{"compound": "TaRhCu₂", "space_group": "I4̄m2, No. 119", "system": "neutral rhodium antisite on the tantalum site (RhTa), 36-atom cell", "method": "r2SCAN+SOC", "density of states within about 0.4 eV of the Fermi level [states/eV per atom]": 0.499}